Computed values

A Si dopant on a P site in Ba1 Nb1 O8 P2 (P-3m1, trigonal) (Si doping level: 25%) was studied in DFT-LDA, where its density of electronic states g(E) within roughly 0.4 eV on either side of the Fermi level equals 0.279 states/eV per atom. Within r2SCAN meta-GGA, As4 Au4 Bi1 Pd4 Sb3 Sr4 (I4mm, tetragonal) is found to have a density of electronic states g(E) within roughly 0.4 eV on either side of the Fermi level of 0.402 states/eV per atom and a ΔH_mix relative to SrPdAuAsSb (P4/nmm) and SrPdAuAsBi (P4/nmm) of -2.518 meV/atom. Within DFT (PBEsol), a neutral B vacancy in Ca3Ir2B (C2/c) (24-atom cell) is found to have a density of electronic states g(E) within roughly 0.4 eV on either side of the Fermi level of 0.442 states/eV per atom. Al3 As2 Ga1 N2 (Cmm2, orthorhombic) was studied in mBEEF, where its density of electronic states g(E) within roughly 0.4 eV on either side of the Fermi level equals 0.133 states/eV per atom. Nb5 Ta7 (Cmmm, orthorhombic) was studied in r2SCAN+SOC, where its density of electronic states g(E) within roughly 0.4 eV on either side of the Fermi level equals 1.331 states/eV per atom. Neutral interstitial Zr in Sb3 Zr5 (P63/mcm, hexagonal) (32 atoms/cell) was studied in HSE06 hybrid DFT, where its density of electronic states g(E) within roughly 0.4 eV on either side of the Fermi level equals 0.588 states/eV per atom. Cd2 Cs1 Na1 Sb2 (P-3m1, trigonal) was studied in DFT (PBEsol), where its density of electronic states g(E) within roughly 0.4 eV on either side of the Fermi level equals 0.134 states/eV per atom. A neutral Si-on-Ni antisite defect (next to 10 Ni and 2 Si) in Ni8 Si1 (I4/mmm, tetragonal) (27 atoms/cell) was studied in r2SCAN meta-GGA, where its density of electronic states g(E) within roughly 0.4 eV on either side of the Fermi level equals 0.905 states/eV per atom, its spin polarisation near the Fermi level equals -46.74 %, its net spin magnetisation per cell equals 8.787 Bohr magnetons and its largest local magnetic moment (spin contribution) equals 0.584 Bohr magnetons. Within DFT (PBEsol), Cu6 Pd6 Y1 (C2/m, monoclinic) is found to have a density of electronic states g(E) within roughly 0.4 eV on either side of the Fermi level of 0.339 states/eV per atom. A neutral La-on-In antisite (site 1 of 2) in CaLaNi4In2 (Pmm2) (32-atom cell) was studied in BLYP, where its density of electronic states g(E) within roughly 0.4 eV on either side of the Fermi level equals 0.729 states/eV per atom. Co7 Ge3 Si3 Zr4 (R3m, rhombohedral) was studied in HSE06 hybrid DFT, where its density of electronic states g(E) within roughly 0.4 eV on either side of the Fermi level equals 0.436 states/eV per atom. Within r2SCAN+SOC, a neutral Y-site vacancy in Sb1 Y1 Zr1 (I4/mmm, tetragonal) (30 atoms/cell) is found to have a density of electronic states g(E) within roughly 0.4 eV on either side of the Fermi level of 0.892 states/eV per atom. Within DFT-LDA, C6 Ge1 Si8 Sn1 (Pm, monoclinic) is found to have a density of electronic states g(E) within roughly 0.4 eV on either side of the Fermi level of 0.143 states/eV per atom. Mg2 Pd9 Ta1 (P4/mmm, tetragonal) was studied in r2SCAN meta-GGA, where its density of electronic states g(E) within roughly 0.4 eV on either side of the Fermi level equals 0.658 states/eV per atom. Within HSE06 hybrid DFT, Ta1 W7 (R-3m, rhombohedral) is found to have a density of electronic states g(E) within roughly 0.4 eV on either side of the Fermi level of 0.284 states/eV per atom. Ir1 Ru3 (P-6m2, hexagonal) was studied in r2SCAN-L, where its density of electronic states g(E) within roughly 0.4 eV on either side of the Fermi level equals 0.869 states/eV per atom.